DFT results

[HSE06] Au2Ga5 (C2/c, no. 15) (remark: doubtful: it includes the strain energy of another functional's geometry): enthalpy of formation = -0.13 eV/atom
[PET-MAD-S 1.6 (machine-learned potential)] Pd6Au5Ag (P2/m, no. 10): enthalpy of formation = -0.08 eV/atom
[PBEsol] Ca6Sn2O (P-3m1, no. 164): enthalpy of formation = -1.13 eV/atom
[r2SCAN+SOC] MgHf12In3 (P4/mmm, no. 123) (remark: doubtful: it includes the strain energy of another functional's geometry): enthalpy of formation = -0.11 eV/atom
[r2SCAN+D3(BJ)] Zr2TiPd5 (I4/mmm, no. 139): enthalpy of formation = -0.72 eV/atom
[rVV10] Y3Ni2Zn (P4/mmm, no. 123) (remark: doubtful: it includes the strain energy of another functional's geometry): enthalpy of formation = -0.40 eV/atom
[HSE06] ordered Cs0.5Na2Li0.5Bi (P3m1, no. 156): enthalpy of formation = -0.42 eV/atom
[r2SCAN] LaNiGe2 (Pnma, no. 62): enthalpy of formation = -0.77 eV/atom
[PET-OMat-S (machine-learned potential)] V5CrC4 (Cm, no. 8): enthalpy of formation = -0.46 eV/atom
[SevenNet-0 (machine-learned potential)] In2GaN3 (P-3m1, no. 164): enthalpy of formation = 0.16 eV/atom
[rev-vdW-DF2] TaMo2Se4S2 (Cm, no. 8): enthalpy of formation = -0.85 eV/atom
[r2SCAN] Zr4TaS10 (C2/m, no. 12), freestanding sheet, 1 layer (remark: doubtful: it includes the strain energy of another functional's geometry): enthalpy of formation = -1.66 eV/atom
[LDA] VMo2B2 (P4/mbm, no. 127) (remark: doubtful: it includes the strain energy of another functional's geometry): enthalpy of formation = -0.62 eV/atom
[r2SCAN+SOC] Ru5Pt4 (I4/mmm, no. 139) (remark: doubtful: it includes the strain energy of another functional's geometry): enthalpy of formation = -0.01 eV/atom
[mBEEF] TiCuAgF8 (P3m1, no. 156): enthalpy of formation = -2.41 eV/atom
[r2SCAN] Y4ZnPdAu2Al8 (Cm, no. 8): enthalpy of formation = -0.70 eV/atom